According to HSE, V₂Ti₂O₇ (#12) has a largest spin moment on one atom of 1.861 μB. According to GGA-PBEsol, RbInBiH (R3m) has a bulk modulus of 20 GPa.